Computed values

bare Mo(110) surface relative to amorphous SiO2 with 4.1 OH nm⁻², initial uptake of MoOF4 after the inhibitor bis(dimethylamino)dimethylsilane (100 Pa; a layer with a one-molecule gap in each cell wherever it stays), precursor at 10 Pa
functional: transition-state theory on r²SCAN+rVV10 (no better than guessing on published processes)
remark: this method missed its lab check on sticking probabilities; first steps on ideal surfaces, not a film's selectivity; one patch of a glass that a learned potential made; the slab has a lower form; this approach missed its lab check on selectivity; uptake on Mo(110) is rough
base-10 logarithm of the uptake rate on Mo(110) relative to SiO2 at 250 °C: 4.6